Formula  Symmetry  Functional  Surface energy [J m⁻²]
weberite-type Ba₂U₂O₇(110) surface  -  r²SCAN  0.85
Zr₅CuSb₃(0001) surface  P6₃/mcm  r²SCAN  1.47